First-principles data

Within rev-vdW-DF2, Mo(OH)Cl4 adsorbed on Si-terminated Mo5Si3(110) is found to have a nearest-neighbour Mo_ads–Si_surf distance of 2.61 Å, a shortest adsorbate-surface Mo-Mo bond length of 3.15 Å, a nearest-neighbour Cl_ads–Mo_surf distance of 2.45 Å, a nearest-neighbour Cl_ads–Si_surf distance of 2.31 Å, a nearest-neighbour O_ads–Si_surf distance of 1.76 Å and a longest Mo-Cl bond length in the adsorbate of 2.59 Å. Within PBEsol on HSE06 geometries, Au on Si's site next to C on Si's site in diamond cubic Si (Fd-3m) (charge 0, spin 1/2, about Cs symmetry, nucleus: Si with 3 Si at 2.35 Å and 1 Au at 2.52 Å, with the most spin) is found to have a spin-up minus spin-down electron count in the atom's Voronoi cell of 0.212 electrons. Within optB86b-vdW on r2SCAN geometries, Si migration by the vacancy mechanism in HfN (Fm-3m) (on Hf's site, paired with a vacancy of Hf) (remark: not checked against measurements) is found to have a solute–vacancy binding energy (positive = attractive) of 0.24 eV. Within ωB97M-V/SMD//B3LYP-D4, the aqueous cleavage of the Sc-O bond of Sc(OH)F(H2O)-OSc(OH)2(H2O) (a cluster model of Sc2O3) by HF with H3O⁺ (3 further explicit waters, etchant at 1 mol/L, its parts already together, a path on which the metal first binds the new group) (remark: this method missed its lab check; the change with temperature is unreliable; the metal has fewer neighbors than in many solids, so may react far more easily than its film; the metal may hold too few waters; ωB97M-V's barriers on metals are below measured ones; forms with a further bridge, which can be much lower, were left out) is found to have an effective activation Gibbs energy at 80 °C (maximum rise above the lowest preceding minimum, reactants included) of 52.9 kJ mol⁻¹ and a log10(k_Eyring/s⁻¹) per bond at 80 °C with 1 mol/L pre-associated etchant of 5.0. Within harmonic transition-state theory on r2SCAN+rVV10//rev-vdW-DF2, scission of chemisorbed SiHCl2 into adsorbed SiHCl and adsorbed Cl on CsCl-type RuSi(110) with Ru/Si termination (remark: the same calculation in rev-vdW-DF2 missed its lab check on barriers) is found to have a log10 of the rate constant of the forward reaction in s⁻¹ at 200 °C of 4.6, a log10 of the rate constant of the forward reaction in s⁻¹ at 300 °C of 6.1, a log10 of the rate constant of the forward reaction in s⁻¹ at 400 °C of 7.1 and a log10 of the reverse rate constant in s⁻¹ at 300 °C, per site at unit coverages of 11.3. Within transition-state theory on rev-vdW-DF2//r2SCAN+rVV10, the reaction Ga(CH3)3(g) + H* → Ga(CH3)2* + CH4(g) (exchange with a surface group; the molecule's C atom bonds to the surface group's H atom, and the rest of the molecule stays on the surface) at a surface N adatom on AlN(0001)-(2×2):H with N adatoms (1.00 nm² cell) (remark: not checked against measurements; a higher saddle may lie on the way) is found to have a log₁₀ of the rate of crossing the barrier from the gas, per free site, in s⁻¹, at p = 1 Torr and T = 1100 °C of -1.6, a log₁₀ of the rate of crossing the barrier from the gas, per free site, in s⁻¹, at p = 1 Torr and T = 1350 °C of -1.1, a log₁₀ of the rate of crossing the barrier from the gas, per free site, in s⁻¹, at p = 1 Torr and T = 1600 °C of -0.8, a log₁₀ of the first-order rate constant for reaction from the adsorbed state, in s⁻¹, at 1100 °C of 7.5, a log₁₀ of the first-order rate constant for reaction from the adsorbed state, in s⁻¹, at 1350 °C of 8.3 and a log₁₀ of the first-order rate constant for reaction from the adsorbed state, in s⁻¹, at 1600 °C of 8.9. Within RPBE//r2SCAN+rVV10, the etch step *Pt + *O → PtO(g) (the Pt is an adatom, and takes O from the terrace) on Pt(111) with 0.9 O/nm² on the terrace (1.07 nm² cell) (remark: not checked against measurements; its electronic state is in doubt; the open-shell product is less sure) is found to have an overall activation barrier including product desorption (maximum energy increase from any state to a subsequent one) of 2.32 eV. Within GGA-PBEsol, the band of the symmetric C-H stretch of CH3 bonded to C (mixed with the antisymmetric C-H stretch of CH3 bonded to O; 2 modes per cell) at the reacting site after the step N-H* + Hf(MeCp)2Me(OMe) → N-Hf(MeCp)2(OMe)* + CH4 on β-Si3N4(0001) with 6.0 NH2/nm² and 6.0 NH/nm² (1.5 nm² cell) (remark: such values missed their lab check in r2SCAN+rVV10; the product may have lower forms) is found to have an ω_harm (intensity-weighted mean) of 2945 cm-1. The H_{i} defect in rutile MgF2 (#136) was studied in DD-RSH-CAM (remark: this method missed its lab check), where its most positive thermodynamically stable charge state equals 1 e and its minimum stable charge state equals -1 e. Within HISS, an O vacancy near the interface of amorphous HfO2 on amorphous In3GaZn2O8 (0.5 Å into the amorphous In3GaZn2O8 from interface 2) (remark: one site in one model; a metastable level in HSE06; the glass itself may hold the carrier; the same calculation in HSE06 missed its lab check) is found to have a thermodynamic transition level ε(+1/0) relative to the valence band maximum of amorphous In3GaZn2O8 of 2.97 eV. Within r2SCAN+rVV10, the reaction HfCl4 → HfCl3* + Cl* (dissociative adsorption) on bare a-HfO2 (1.19 nm² cell) (remark: not checked against measurements; one patch of a glass that a learned potential made) is found to have a relative energy of the product (non-interacting reactants taken as zero) of -2.63 eV and a reaction energy (from the separated reactants to the product, at the best site found) of -3.80 eV. amorphous indium gallium zinc oxide (In:Ga:Zn = 5:1:6 in atomic ratio) with interstitial oxygen (at a site where it rests at charge 0 as a peroxide ion, with O bonded to Zn at 2.00 Å, In at 2.18 Å, and O bonded to Zn at 2.05 Å, In at 2.20 Å, In at 2.34 Å, Fermi level at the conduction band minimum, against ½O2) was studied in HSE06 (relaxed in HSE06) (remark: a learned potential made the glass; not checked against measurements, and a related check on crystals missed; one site in one model; includes a lasting rearrangement of the glass), where its E_form, charge state -1 equals 0.46 eV and its E_form, charge state -2 equals -0.81 eV. Within r²SCAN, the C_{i} defect in zincblende GaAs (#216) is found to have a nearest-neighbour C–As distance, charge state +1 of 1.90 Å and a nearest-neighbour C–As distance, charge state -1 of 1.88 Å. Within transition-state theory on RPBE//r2SCAN+rVV10, the reaction N (adatom) + Ge (top layer) → N (top layer) + Ge (adatom) (an adatom's exchange into the top layer) on clean 2×1 Si(001) with all top-layer sites occupied by germanium (2.36 nm² cell) (remark: not checked against measurements) is found to have a log10 of the rate coefficient for crossing the barrier, in s⁻¹, at 400 °C of 10.1, a log10 of the rate coefficient for crossing the barrier, in s⁻¹, at 600 °C of 10.6, a log10 of the rate coefficient for crossing the barrier, in s⁻¹, at 800 °C of 11.0 and a log10 of the rate coefficient for crossing the barrier, in s⁻¹, at 1000 °C of 11.2. the dissociation of adsorbed BHF into adsorbed BH and F on Mo(110) was studied in RPBE//rev-vdW-DF2, where its forward activation barrier from the adsorbed reactant equals 1.29 eV. The Cr_{Si} defect in 4H-SiC (4H polytype, charge -1, spin 3/2, on the quasi-cubic site of Si, about Cs symmetry, nucleus: C with 3 Si at 1.85 to 1.86 Å and 1 Cr at 2.02 Å, 2.02 Å from the atom with the most spin) was studied in r2SCAN on HSE06 geometries, where its spin-up minus spin-down electron count in the atom's Voronoi cell equals -0.020 electrons.